Within r²SCAN+rVV10, the etch step *Sn + *OH + HCl(g) → *Sn-Cl + H2O(g) (HCl turning OH into H2O) on hydroxylated rutile SnO2(110), with 4.7 terminal OH and 4.7 bridging OH per nm² (1.29 nm² cell) (remark: sensitive to the slab's thickness) is found to have a Sn-Cl distance in the product between the atoms that were meant to bond of 4.21 Å.